1. wurtzite ZnO in P63mc, Ag on Zn's site next to a vacancy of O, in its lowest form at each charge: hybrid DFT (HSE06) (remark: a charge isn't stable at this strain; not checked against measurements) formation enthalpy change of the defect in charge state +2 with -2% equibiaxial strain in the (001) plane, Fermi energy at the valence-band edge 494 meV